DFT results

orthorhombic ordered Ga0.5Al0.5N(010) slab (#26) by r2SCAN => ionization potential 5.99 eV
Sr2MnGe3(PO4)6 (P-1), compare: mixture by RPBE against the same mixture relaxed again => energy in RPBE above the mixture of its competing phases 20 meV per atom